Computed values

[HSE06 hybrid DFT] monoclinic ZrO2, Ga–Ga defect pair (Ga(Zr)–Ga(Zr)): binding energy (positive if they attract) (Fermi level at mid-gap) = 0.04 eV, binding energy (positive if they attract) (between neutral defects) = 1.60 eV
[PBE0] alpha-Al2O3 [R-3c], Zn on Al's site next to a vacancy of O: binding energy (positive if they attract) (Zn_Al(0) + v_O(+2) → Zn_Al–v_O(+2)) = 0.79 eV, binding energy (positive if they attract) (Zn_Al(-1) + v_O(+2) → Zn_Al–v_O(+1)) = 1.57 eV, binding energy (positive if they attract) (Zn_Al(-1) + v_O(+1) → Zn_Al–v_O(0)) = 1.24 eV, binding energy (positive if they attract) (Zn_Al(-1) + v_O(0) → Zn_Al–v_O(-1)) = 1.32 eV
[r2SCAN meta-GGA] monoclinic HfO2, Sn–Sn defect pair (Sn(Hf)–Sn(Hf)): binding energy (positive if they attract) (Sn_Hf(0) + Sn_Hf(0) → Sn_Hf–Sn_Hf(0)) = 0.04 eV, binding energy (positive if they attract) (Sn_Hf(-2) + Sn_Hf(0) → Sn_Hf–Sn_Hf(-2)) = 0.19 eV
[PBE0] β-Ga2O3 [C2/m], Be–Ge defect pair (Be(Ga)–Ge(Ga)): binding energy (positive if they attract) (Be_Ga(0) + Ge_Ga(+1) → Be_Ga–Ge_Ga(+1)) = 0.09 eV, binding energy (positive if they attract) (Be_Ga(-1) + Ge_Ga(+1) → Be_Ga–Ge_Ga(0)) = 0.44 eV
[HSE06 hybrid DFT] alpha-quartz SiO2 [P3221], As on Si's site next to interstitial O (remark: the host may rearrange around As_Si–O_i(-3); As_Si–O_i(-3) may not be converged): binding energy (positive if they attract) (As_Si(-1) + O_i(-2) → As_Si–O_i(-3)) = -0.96 eV
[HSE06 hybrid DFT] ordered Hf0.5Zr0.5O2 [Pc], Ta–H defect pair (Ta(Hf)–H(i)), an ordered alloy (remark: some electrons of Ta_Hf–H_i(-3) may be the host's own): binding energy (positive if they attract) (Ta_Hf(-2) + H_i(-1) → Ta_Hf–H_i(-3)) = 0.50 eV